Computed values

formula  symmetry  system  method  remark  result
TaNbC₂  P4/nmm  -  r2SCAN+SOC  -  average DOS within approximately ±0.2 eV of the Fermi level 0.320 states/eV per atom
Au₄In₃Sb₃  P3m1  -  DFT-PBEsol  -  average DOS within approximately ±0.2 eV of the Fermi level 0.388 states/eV per atom
(112̄0)-oriented Au₂SnSb surface  R3̄m  14.2 Å film  DFT-HSE06  -  average DOS within approximately ±0.2 eV of the Fermi level 0.401 states/eV per atom
(0 0 1)-oriented VPtB surface  Cmcm  10.2 Å film  DFT-HSE06  -  average DOS within approximately ±0.2 eV of the Fermi level 0.423 states/eV per atom
(101̄0)-oriented AgAl₅ surface  P3̄m1  5.0 Å film  DFT (LDA)  -  average DOS within approximately ±0.2 eV of the Fermi level 0.449 states/eV per atom
Zr8Au  I4/mmm  (100) surface, 19.1 Å film  BEEF-vdW  -  average DOS within approximately ±0.2 eV of the Fermi level 1.331 states/eV per atom
(101̄1)-oriented ZrFe₆Ge₆ surface  P6/mmm  7.6 Å film  DFT-r2SCAN  not the ground state  average DOS within approximately ±0.2 eV of the Fermi level 0.556 states/eV per atom; spin polarisation in the vicinity of the Fermi level -12.84 %; maximum local spin moment 2.896 Bohr magnetons
(1 0 0)-oriented LaFeSi₂ surface  Cmcm  10.3 Å film  DFT-HSE06  -  average DOS within approximately ±0.2 eV of the Fermi level 0.298 states/eV per atom; spin polarisation in the vicinity of the Fermi level 24.02 %; maximum local spin moment 3.041 Bohr magnetons